First-principles data

Compound & Space group & System & Method & Remark & Result & lab value \\
\hline
gupeiite (triiron silicide) & - & under uniaxial strain of -3.6% in the [110] direction & r²SCAN+SOC & - & electronic density of states near the Fermi level (within about 0.2 eV) 0.686 states/eV per atom; max. atomic spin moment ms 2.618 μB; magnitude of the largest atomic orbital magnetic moment 0.050 μB & unstrained Fe3Si (D0_3 (AlFe3 type), Fm-3m): ordered moment = 2.2 μB (for Fe, 0 K, C site) \\
Cu2GeSTe2 & Imm2 & [001] axis strained by +3%, remaining dimensions unchanged & r²SCAN & without LO-TO splitting & highest phonon wavenumber at q = 0 (without LO–TO splitting) 267 cm⁻¹ & - \\
HgAl2SeTe3 & P1 & - & PET-OMat-S (machine-learned potential) & - & E_form -0.46 eV atom⁻¹ & - \\
LaInSe3 & Pnma & using the LaLuSe3 cell parameters & r²SCAN & without LO-TO splitting & highest phonon wavenumber at q = 0 (without LO–TO splitting) 190 cm⁻¹ & - \\
EuFeGe3 & I4mm & - & N12 & - & average volume per atom 17.6 Å³/atom & - \\
ZnGa & R-3m & - & HSE06 & - & theoretical bandgap energy 0.00 eV & - \\
SiHF3 (trifluorosilane) & Cmc21 & pressure: 4.5 GPa & HSE06+BSE & - & binding energy Eb of the lowest-energy direct exciton 2.546 eV; first bright exciton energy EX 7.808 eV; refractive index n at 589 nm with electron-hole interaction 1.511 & - \\
AgAuCd2Ga2Te6 & P1 & - & r²SCAN & - & theoretical bandgap energy 0.00 eV & - \\